DFT results

Crystal, System, Method, Remark, O 1s XPS binding energy shift vs. the mean over O atoms in the defect-free film [eV]
a-InGaZnO₄ at a low density of 4.75 g/cm³, "O atom (neighbours Ga at 1.82 Å (which has 4 O), Zn at 1.92 Å (4 O), In at 2.05 Å (5 O)), pristine structure from quench run 3", HSE06 ΔSCF on r2SCAN geometries, not checked against measurements; a learned potential made the glass, 0.00